YGaN₂ [P4/mmm], P = 3 GPa
functional: DFT (PBE)
B0: 166 GPa

Hf₄C₃N [Pm3̄m]
functional: PET-OMat-S (machine-learned potential)
B0: 246 GPa

CaAuAs [P63/mmc]
functional: DFT (PBEsol)
B0: 69 GPa

Ni3Ag3Sn2 [Pm]
functional: PET-OMat-S (machine-learned potential)
B0: 99 GPa

TaHfPt2Te8 [P2/m]
functional: PET-MAD-S 1.6 (machine-learned potential)
remark: doubtful: it relaxed to a cell whose proportions differ from the given one's by over 8%
B0: 30 GPa

bcc W
functional: DFT-LDA
B0: 336 GPa
measured: bulk modulus = 300 GPa (bcc, single crystal, 298 K, derived from measured single-crystal elastic constants)

Ag₂InSn [Cmmm]
functional: DFT (PBE)
B0: 64 GPa

fcc La
functional: DFT (PBEsol)
B0: 29 GPa
measured: bulk modulus = 24.8 GPa (fcc)

CrV₃O₆ [R3]
functional: PET-OMat-S (machine-learned potential)
B0: 193 GPa

diamond cubic Si [Fd3̄m]
functional: spline MEAM (force field)
B0: 100 GPa
measured: bulk modulus = 98.8 GPa (diamond)

Sr3CuFe2O6 [P4/mmm]
functional: MACE-MPA-0 (machine-learned potential)
B0: 93 GPa

FeNiO₂ [C2/m]
functional: SevenNet-l3i5 (machine-learned potential)
remark: doubtful: it relaxed to a cell whose proportions differ from the given one's by over 8%
B0: 220 GPa